Computed values

Formula  Space group  Case  Functional  Magnetization M [μB/atom]
NiPdCoMn  Pmmm  -1% (100) biaxial strain  r2SCAN  1.69